DFT results

| Compound | Symmetry | Case | Functional | Result | experimental value |
|---|---|---|---|---|---|
| ScAg2Zn3 | P6/mmm, no. 191 | - | HSEsol | computed bandgap 0.00 eV | - |
| TlPSSe2 | Immm, no. 71 | - | PBEsol | bulk modulus B 19 GPa | - |
| ZnIn2SnO6 | R3 | - | HSE06 | computed bandgap 2.97 eV | - |
| WRuCoNi | Pmmm, no. 47 | - | PET-OMat-S (machine-learned potential) | bulk modulus B 255 GPa | - |
| LiNbO3-type ZnTiO3 | R3c | -1.5% biaxial strain in the (0001) plane | LDA | computed smallest valence-to-conduction band gap at the same k-point 2.742 eV | unstrained ZnTiO3 (R-3): band gap = 3.06 eV |
| RuRh5 | Cmmm, no. 65 | - | r2SCAN+rVV10 | V/N 13.6 Å³/atom | - |
| HfTi2C3 | P3m1, no. 156 | - | PBEsol | G_Hill 27.62 GPa; Young's modulus (Voigt–Reuss–Hill average) 78.54 GPa; elastic stiffness coefficient c11 227.2 GPa; elastic stiffness coefficient c12 147.5 GPa; elastic stiffness coefficient c13 130.7 GPa | - |
| ordered In0.8Al0.2P | Imm2, no. 44 | - | PBEsol | bulk modulus B 70 GPa | - |
| Ca3Al2Te6 | R3, no. 146 | - | r2SCAN | lowest optical-branch frequency at the BZ center (negative for an imaginary mode) 21.74 cm-1 | - |
| Pt4Au | R-3m | - | LDA | heat of formation 0.02 eV/atom | - |
| ZnBi2F8 | C2/m | - | SevenNet-l3i5 (machine-learned potential) | G_Hill 25.92 GPa; Young's modulus (Voigt–Reuss–Hill average) 68.28 GPa; Poisson's ratio (Voigt–Reuss–Hill average) 0.317; aggregate compressional wave velocity VP 3.875 km s⁻¹; shear sound speed (polycrystalline) 2.005 km s⁻¹; elastic Debye temperature θD 271.7 K | - |
| V4N2PAs | P-6m2, no. 187 | - | PBEsol | elastic stiffness coefficient c33 382.3 GPa; elastic stiffness coefficient c44 127.3 GPa; Poisson's ratio (Voigt–Reuss–Hill average) 0.297; aggregate compressional wave velocity VP 7.716 km s⁻¹; shear sound speed (polycrystalline) 4.143 km s⁻¹; elastic Debye temperature θD 618.9 K | - |
| Rb2CsTcO4 | I-4, no. 82 | - | r2SCAN-L | V/N 22.0 Å³/atom | - |
| InAsO4 | Cmcm, no. 63 | - | LDA | lowest optical-branch frequency at the BZ center (negative for an imaginary mode) 86.96 cm-1 | - |
| Nb3IrPt2 | P4/mmm, no. 123 | - | vdW-DF2 | V/N 17.5 Å³/atom | - |
| Sr2SiF8 | C2/m, no. 12 | - | r2SCAN | conduction-band effective mass 0.57 m_e | - |